DFT results

r²SCAN+U and PBEsol+U predicts that MnCu2YSr2O7 (Ima2) (remark: signs depend on the cell's orientation) has a piezoelectric charge coefficient d15 of -2.3 pC/N, a piezoelectric charge coefficient d24 of -1.6 pC/N, a piezoelectric charge coefficient d31 of -2.5 pC/N, a piezoelectric charge coefficient d32 of 0.9 pC/N and a piezoelectric charge coefficient d33 of 0.5 pC/N.
r²SCAN+rVV10 and r²SCAN gives InAl2Sb3 (Cc) (remark: signs depend on the cell's orientation) a piezoelectric charge coefficient d31 of 0.6 pC/N, a piezoelectric charge coefficient d32 of 0.8 pC/N, a piezoelectric charge coefficient d33 of -1.3 pC/N and a piezoelectric charge coefficient d35 of -0.1 pC/N.
r²SCAN gives ordered BeSnAs0.5P1.5 (C2) (remark: signs depend on the cell's orientation) a piezoelectric charge coefficient d34 of -0.7 pC/N and a piezoelectric charge coefficient d36 of -0.7 pC/N.
r²SCAN+rVV10 and r²SCAN predicts that AgInSnSe4 (I-4) (remark: signs depend on the cell's orientation) has a piezoelectric charge coefficient d14 of 8.9 pC/N, a piezoelectric charge coefficient d15 of 2.2 pC/N, a piezoelectric charge coefficient d31 of 2.0 pC/N and a piezoelectric charge coefficient d36 of 9.6 pC/N.
r²SCAN predicts that AlScCaSiO6 (C2) (remark: signs depend on the cell's orientation) has a piezoelectric charge coefficient d14 of -2.4 pC/N, a piezoelectric charge coefficient d16 of 1.5 pC/N, a piezoelectric charge coefficient d21 of 0.0 pC/N, a piezoelectric charge coefficient d22 of -0.2 pC/N, a piezoelectric charge coefficient d23 of 0.7 pC/N and a piezoelectric charge coefficient d25 of -1.9 pC/N.
r²SCAN+U and HSE06 gives V3ZrO9 (Cc) (remark: signs depend on the cell's orientation) a piezoelectric charge coefficient d31 of -2.3 pC/N, a piezoelectric charge coefficient d32 of -2.6 pC/N, a piezoelectric charge coefficient d33 of 1.9 pC/N and a piezoelectric charge coefficient d35 of -0.1 pC/N.
r²SCAN gives LiBa4CuO4(CO3)2 (I-42m) (remark: signs depend on the cell's orientation) a piezoelectric charge coefficient d14 of 14.2 pC/N and a piezoelectric charge coefficient d36 of 3.5 pC/N.
r²SCAN gives Ca4LuO(BO3)3 (Cm) (remark: signs depend on the cell's orientation) a piezoelectric charge coefficient d31 of 2.0 pC/N, a piezoelectric charge coefficient d32 of 3.6 pC/N, a piezoelectric charge coefficient d33 of -3.6 pC/N and a piezoelectric charge coefficient d35 of -3.7 pC/N.
r²SCAN predicts that Sn12SrNa10 (I-43m) (remark: signs depend on the cell's orientation) has a piezoelectric charge coefficient d14 of -10.0 pC/N.
r²SCAN predicts that ordered Hf0.75Zr0.25O2 (P1) (remark: signs depend on the cell's orientation) has a piezoelectric charge coefficient d21 of -2.0 pC/N, a piezoelectric charge coefficient d22 of -1.7 pC/N, a piezoelectric charge coefficient d23 of -3.6 pC/N, a piezoelectric charge coefficient d24 of 0.5 pC/N, a piezoelectric charge coefficient d25 of 0.3 pC/N and a piezoelectric charge coefficient d26 of 1.9 pC/N.
r²SCAN predicts that Hg2CuBS4 (I-4) (remark: signs depend on the cell's orientation) has a piezoelectric charge coefficient d14 of -15.8 pC/N, a piezoelectric charge coefficient d15 of -0.3 pC/N, a piezoelectric charge coefficient d31 of -2.9 pC/N and a piezoelectric charge coefficient d36 of 5.3 pC/N.
r²SCAN+U and HSE06 gives TiFeBi2O6 (P1) (remark: signs depend on the cell's orientation) a piezoelectric charge coefficient d11 of 0.7 pC/N, a piezoelectric charge coefficient d12 of 17.2 pC/N, a piezoelectric charge coefficient d13 of 1.8 pC/N, a piezoelectric charge coefficient d14 of 54.7 pC/N, a piezoelectric charge coefficient d15 of 127 pC/N and a piezoelectric charge coefficient d16 of 126 pC/N.
r²SCAN gives ordered LiTa0.5Nb0.5O3 (R3) (remark: signs depend on the cell's orientation) a piezoelectric charge coefficient d11 of -0.5 pC/N, a piezoelectric charge coefficient d14 of 0.6 pC/N, a piezoelectric charge coefficient d15 of 48.3 pC/N, a piezoelectric charge coefficient d22 of 15.9 pC/N, a piezoelectric charge coefficient d31 of -1.0 pC/N and a piezoelectric charge coefficient d33 of 7.4 pC/N.
r²SCAN predicts that Nb2ZrZnO8 (P2) (remark: signs depend on the cell's orientation) has a piezoelectric charge coefficient d14 of -13.6 pC/N, a piezoelectric charge coefficient d16 of -40.6 pC/N, a piezoelectric charge coefficient d21 of 0.3 pC/N, a piezoelectric charge coefficient d22 of -4.6 pC/N, a piezoelectric charge coefficient d23 of 0.2 pC/N and a piezoelectric charge coefficient d25 of -10.8 pC/N.
r²SCAN+rVV10 and r²SCAN predicts that C4H12BKO12Sr (P1) (remark: signs depend on the cell's orientation) has a piezoelectric charge coefficient d31 of -0.9 pC/N, a piezoelectric charge coefficient d32 of -2.8 pC/N, a piezoelectric charge coefficient d33 of 1.6 pC/N, a piezoelectric charge coefficient d34 of -10.4 pC/N, a piezoelectric charge coefficient d35 of 5.1 pC/N and a piezoelectric charge coefficient d36 of -7.1 pC/N.
r²SCAN gives Sr3GeO5 (P-43m) (remark: signs depend on the cell's orientation) a piezoelectric charge coefficient d14 of 15.2 pC/N.
r²SCAN predicts that Mo3Bi10O24 (C2) (remark: signs depend on the cell's orientation) has a piezoelectric charge coefficient d14 of -8.6 pC/N, a piezoelectric charge coefficient d16 of 2.3 pC/N, a piezoelectric charge coefficient d21 of -1.0 pC/N, a piezoelectric charge coefficient d22 of -3.9 pC/N, a piezoelectric charge coefficient d23 of 1.3 pC/N and a piezoelectric charge coefficient d25 of 5.3 pC/N.
r²SCAN and HSE06 predicts that SrPtIrO6 (P312) (remark: signs depend on the cell's orientation) has a piezoelectric charge coefficient d14 of -4.3 pC/N and a piezoelectric charge coefficient d22 of -2.6 pC/N.
r²SCAN+rVV10 and r²SCAN predicts that Ba3As2P (P-62m) (remark: signs depend on the cell's orientation) has a piezoelectric charge coefficient d11 of -1.5 pC/N.
r²SCAN predicts that Lu5Y11O24 (P1) (remark: signs depend on the cell's orientation) has a piezoelectric charge coefficient d31 of 0.0 pC/N, a piezoelectric charge coefficient d32 of 0.0 pC/N, a piezoelectric charge coefficient d33 of 0.0 pC/N, a piezoelectric charge coefficient d34 of -0.2 pC/N, a piezoelectric charge coefficient d35 of 0.0 pC/N and a piezoelectric charge coefficient d36 of 0.0 pC/N.
r²SCAN+U and HSE06 predicts that Mn6O7F5 (Cm) (remark: signs depend on the cell's orientation) has a piezoelectric charge coefficient d31 of 1.1 pC/N, a piezoelectric charge coefficient d32 of 0.0 pC/N, a piezoelectric charge coefficient d33 of 1.5 pC/N and a piezoelectric charge coefficient d35 of -3.3 pC/N.
r²SCAN gives potassium bromate (R3m) (remark: signs depend on the cell's orientation) a piezoelectric charge coefficient d15 of -24.2 pC/N, a piezoelectric charge coefficient d22 of -1.4 pC/N, a piezoelectric charge coefficient d31 of 6.2 pC/N and a piezoelectric charge coefficient d33 of -44.7 pC/N.
r²SCAN and PBEsol+U gives Ir2EuP2 (P3221) (remark: signs depend on the cell's orientation) a piezoelectric charge coefficient d11 of 12.8 pC/N and a piezoelectric charge coefficient d14 of -12.9 pC/N.
r²SCAN gives GaAlO3 (Pna21) (remark: signs depend on the cell's orientation) a piezoelectric charge coefficient d15 of -7.2 pC/N, a piezoelectric charge coefficient d24 of 1.9 pC/N, a piezoelectric charge coefficient d31 of -0.1 pC/N, a piezoelectric charge coefficient d32 of 4.3 pC/N and a piezoelectric charge coefficient d33 of -4.8 pC/N.
r²SCAN predicts that PtSi3As2 (P1) (remark: signs depend on the cell's orientation) has a piezoelectric charge coefficient d11 of 0.3 pC/N, a piezoelectric charge coefficient d12 of -0.2 pC/N, a piezoelectric charge coefficient d13 of 0.0 pC/N, a piezoelectric charge coefficient d14 of -0.5 pC/N, a piezoelectric charge coefficient d15 of 0.6 pC/N and a piezoelectric charge coefficient d16 of -2.0 pC/N.
r²SCAN predicts that Cu3PSe3S (Cm) (remark: signs depend on the cell's orientation) has a piezoelectric charge coefficient d11 of -1.4 pC/N, a piezoelectric charge coefficient d12 of -0.3 pC/N, a piezoelectric charge coefficient d13 of 1.3 pC/N, a piezoelectric charge coefficient d15 of -0.5 pC/N, a piezoelectric charge coefficient d24 of 2.7 pC/N and a piezoelectric charge coefficient d26 of 1.1 pC/N.
r²SCAN+U and HSE06 predicts that MnFeP2O8 (Pmc21) (remark: signs depend on the cell's orientation) has a piezoelectric charge coefficient d15 of -5.2 pC/N, a piezoelectric charge coefficient d24 of 5.7 pC/N, a piezoelectric charge coefficient d31 of 0.3 pC/N, a piezoelectric charge coefficient d32 of 1.8 pC/N and a piezoelectric charge coefficient d33 of 0.4 pC/N.
r²SCAN+rVV10 and r²SCAN gives Ag2HgSiTe3Se (Cm) (remark: signs depend on the cell's orientation) a piezoelectric charge coefficient d11 of -51.8 pC/N, a piezoelectric charge coefficient d12 of 14.4 pC/N, a piezoelectric charge coefficient d13 of 31.2 pC/N, a piezoelectric charge coefficient d15 of 5.2 pC/N, a piezoelectric charge coefficient d24 of -9.1 pC/N and a piezoelectric charge coefficient d26 of 2.8 pC/N.
r²SCAN and HSE06 gives gadolinium pyrogermanate (P1) (remark: signs depend on the cell's orientation) a piezoelectric charge coefficient d11 of -3.2 pC/N, a piezoelectric charge coefficient d12 of -1.5 pC/N, a piezoelectric charge coefficient d13 of 5.1 pC/N, a piezoelectric charge coefficient d14 of -12.2 pC/N, a piezoelectric charge coefficient d15 of -19.5 pC/N and a piezoelectric charge coefficient d16 of -22.0 pC/N.
r²SCAN+rVV10 and r²SCAN predicts that Tl3AsS3 (R3m) (remark: signs depend on the cell's orientation) has a piezoelectric charge coefficient d15 of 36.1 pC/N, a piezoelectric charge coefficient d22 of -5.8 pC/N, a piezoelectric charge coefficient d31 of -5.1 pC/N and a piezoelectric charge coefficient d33 of 24.4 pC/N.
r²SCAN predicts that PbBaGeO4 (P212121) (remark: signs depend on the cell's orientation) has a piezoelectric charge coefficient d14 of 2.5 pC/N, a piezoelectric charge coefficient d25 of 0.1 pC/N and a piezoelectric charge coefficient d36 of 5.8 pC/N.
r²SCAN predicts that ordered PtSe0.25S0.75 (P-4m2) (remark: signs depend on the cell's orientation) has a piezoelectric charge coefficient d15 of -2.7 pC/N and a piezoelectric charge coefficient d31 of 0.1 pC/N.